Computed values

Compound & Functional & Remark & Result \\
\hline
a-Si0.31H0.27B0.23N0.19 (2.124 g/cc) & r²SCAN+rVV10 & a learned potential made the glass & Young's modulus 108 GPa; mean bond length 1.883 Å; formation energy -0.255 eV/atom; pressure 2.2 GPa \\
amorphous N50Si50 at 3.029 g/cm³ & r²SCAN+rVV10 & a learned potential made the glass & Young's modulus 256 GPa; mean bond length 1.834 Å; formation energy -0.855 eV/atom; pressure -0.46 GPa \\
amorphous C42Si35H23 at 2.383 g/cm³ & r²SCAN+rVV10 & a learned potential made the glass & Young's modulus 197 GPa; mean bond length 1.892 Å; formation energy 0.0745 eV/atom; pressure -4.2 GPa \\
amorphous Si82H18 at 2.139 g/cm³ & r²SCAN+rVV10 & a learned potential made the glass & Young's modulus 93.9 GPa; mean coordination 3.99; mean bond length 2.354 Å; formation energy 0.234 eV/atom; pressure 0.31 GPa \\
a-B44C56 (2.471 g/cc) & r²SCAN+rVV10 & a learned potential made the glass & Young's modulus 329 GPa; mean coordination 3.81; mean bond length 1.598 Å; formation energy 0.400 eV/atom; pressure -0.32 GPa \\
a-Si-H (40 at.% H, balance Si, 1.854 g/cc) & r²SCAN+rVV10 & a learned potential made the glass & Young's modulus 54.0 GPa; mean coordination 3.99; mean bond length 2.345 Å; formation energy 0.170 eV/atom; pressure 1.0 GPa \\
a-Si0.3C0.56N0.14 (2.681 g/cc) & r²SCAN+rVV10 & a learned potential made the glass & Young's modulus 248 GPa; mean coordination 3.48; mean bond length 1.724 Å; formation energy 0.135 eV/atom; pressure -0.48 GPa \\
amorphous B68Si32 at 2.172 g/cm³ & r²SCAN+rVV10 & a learned potential made the glass & Young's modulus 173 GPa; mean coordination 5.14; mean bond length 1.953 Å; formation energy 0.308 eV/atom; pressure -6.3 GPa \\
a-C-H (40 at.% H, balance C, 1.888 g/cc) & r²SCAN+rVV10 & a learned potential made the glass & Young's modulus 130 GPa; mean coordination 3.31; mean bond length 1.449 Å; formation energy 0.155 eV/atom; pressure 7.8 GPa \\
amorphous B34Si31N19C16 at 2.394 g/cm³ & r²SCAN+rVV10 & a learned potential made the glass & Young's modulus 181 GPa; mean bond length 1.820 Å; formation energy -0.101 eV/atom; pressure -3.8 GPa \\
a-Si0.64C0.2H0.08N0.08 (2.580 g/cc) & r²SCAN+rVV10 & a learned potential made the glass & Young's modulus 169 GPa; mean coordination 3.91; mean bond length 2.076 Å; formation energy 0.0317 eV/atom; pressure -0.89 GPa \\
a-Si0.36H0.35C0.29 (2.078 g/cc) & r²SCAN+rVV10 & a learned potential made the glass & Young's modulus 116 GPa; mean bond length 1.910 Å; formation energy 0.0351 eV/atom; pressure -2.6 GPa \\
a-B0.65Na0.35O1.15 & r²SCAN+rVV10 & a learned potential made the glass & Young's modulus 35.1 GPa; mean bond length 1.882 Å; formation energy -2.45 eV/atom \\
a-Si0.62C0.38 (2.631 g/cc) & r²SCAN+rVV10 & a learned potential made the glass & Young's modulus 214 GPa; mean bond length 2.032 Å; formation energy 0.225 eV/atom; pressure -5.8 GPa \\
a-B42C28N30 (3.429 g/cc) & r²SCAN+rVV10 & a learned potential made the glass & Young's modulus 739 GPa; mean coordination 4.07; mean bond length 1.548 Å; formation energy -0.172 eV/atom; pressure 38 GPa \\
a-C60H23O8Si9 (2.259 g/cc) & r²SCAN+rVV10 & a learned potential made the glass & Young's modulus 176 GPa; mean coordination 3.24; mean bond length 1.549 Å; formation energy -0.0869 eV/atom; pressure 4.5 GPa \\
a-C0.48H0.47B0.05 (1.763 g/cc) & r²SCAN+rVV10 & a learned potential made the glass & Young's modulus 111 GPa; mean coordination 3.55; mean bond length 1.509 Å; formation energy 0.0863 eV/atom; pressure 7.9 GPa \\
a-B-H (20 at.% H, balance B, 1.372 g/cc) & r²SCAN+rVV10 & a learned potential made the glass & Young's modulus 87.5 GPa; mean coordination 5.83; mean bond length 1.787 Å; formation energy 0.197 eV/atom; pressure -2.2 GPa \\
amorphous Si52N48 at 2.875 g/cm³ & r²SCAN+rVV10 & a learned potential made the glass & Young's modulus 225 GPa; mean bond length 1.861 Å; formation energy -0.799 eV/atom; pressure -3.1 GPa \\
amorphous Si70C17B13 at 2.314 g/cm³ & r²SCAN+rVV10 & a learned potential made the glass & Young's modulus 135 GPa; mean bond length 2.151 Å; formation energy 0.316 eV/atom; pressure -4.2 GPa \\
a-C74O10Si16 (2.213 g/cc) & r²SCAN+rVV10 & a learned potential made the glass & Young's modulus 197 GPa; mean coordination 3.15; mean bond length 1.589 Å; formation energy 0.0417 eV/atom; pressure -1.2 GPa \\
amorphous Si89N11 at 2.512 g/cm³ & r²SCAN+rVV10 & a learned potential made the glass & Young's modulus 128 GPa; mean coordination 3.89; mean bond length 2.244 Å; formation energy 0.0750 eV/atom; pressure 2.6 GPa \\
a-Si0.47B0.16C0.11N0.26 (2.808 g/cc) & r²SCAN+rVV10 & a learned potential made the glass & Young's modulus 226 GPa; mean bond length 1.900 Å; formation energy -0.294 eV/atom; pressure 0.63 GPa \\
a-C0.51H0.49 (1.626 g/cc) & r²SCAN+rVV10 & a learned potential made the glass & Young's modulus 70.9 GPa; mean coordination 3.41; mean bond length 1.468 Å; formation energy 0.0658 eV/atom; pressure 5.8 GPa \\